First-principles data

When Mg$_5$Hg$_3$(11-22) (P6$_3$/mcm, no. 193) is calculated with DFT-r2SCAN, the work function is 3.85 eV.
We ran r²SCAN+D4 on Sb$_2$As$_2$OSe$_2$S$_3$ (P-1, no. 2) and found that its compression modulus is 18 GPa.
We ran DFT-r2SCAN on Ru$_2$Si (P-62m, no. 189) and found that its spin polarization of the current (negative for minority spin) is 14 %, its smallest principal plasma frequency is 1.99 eV, its ω$_p$ (maximum over directions) is 2.95 eV, its product of bulk resistivity and electron mean free path is 21.9 10⁻¹⁶ Ω m², its resistivity–mean free path product along the most favorable axis is 13.9 10⁻¹⁶ Ω m² and its ρ$_{0λ}$ along the worst transport axis is 30.9 10⁻¹⁶ Ω m².
We ran DFT-r2SCAN on Co5Ni3Pt7 (Cmmm) and found that its theoretical density is 15.44 g/cm³, its energy relative to competing phases is 8 meV per atom, its atomisation energy per atom is 5.29 eV/atom and its N(E$_F$) is 0.72 per eV per atom.
When MgZrNi$_3$ZnSb$_3$ (Cm, no. 8) (compare: mixture) is calculated with RPBE against the same mixture relaxed again, the energy above the competing-phase mixture (RPBE) is 28 meV per atom.
When Ac$_2$Sn$_2$O$_7$ (Fd-3m, no. 227) is calculated with DD-r²SCANH with spin-orbit coupling, the theoretical band gap E$_g$ is 4.85 eV.
When BaSi$_2$Se$_5$ (I-42d, no. 122) is calculated with DFT-HSE06, the theoretical band gap E$_g$ is 3.02 eV.
We ran DFT-r2SCAN on Ca$_7$Al$_4$Ge$_6$ (Amm2, no. 38) and found that its theoretical density is 3.33 g/cm³, its energy relative to competing phases is 35 meV per atom, its atomisation energy per atom is 3.67 eV/atom and its N(E$_F$) is 0.32 per eV per atom.
When InAlF$_4$ (I4/mcm, no. 140) is calculated with DFT-HSE06, the theoretical min. direct gap is 4.05 eV and the theoretical electronic band gap E$_g$ with SOC included is 3.71 eV.
When spinel Li$_2$MgTi$_3$O$_8$ is calculated with a learned potential, on slabs that it relaxed and DFT didn't, the area-weighted surface energy of the Wulff shape (MLIP-relaxed slabs, no DFT relaxation) is 1.23 J/m², the surface area share of the dominant form in the equilibrium morphology (slabs relaxed by ML potential, not DFT) is 61 %, the flatness of the Wulff construction from slabs optimized with a machine-learned interatomic potential and not with DFT is 1, the Wulff shape elongation (MLIP-relaxed slabs, no DFT relaxation) is 1 and the sphericity of the equilibrium crystal shape from slabs relaxed with a machine-learning potential rather than DFT is 0.95.
When the (11-20) surface of Zn4InAsSe4 (R3m) is calculated with r²SCAN+rVV10, the surface energy σ is 0.53 J/m².
When CsCu$_2$NbO$_4$(310) (I4/mcm, no. 140) is calculated with DFT-r2SCAN, the IP is 4.04 eV.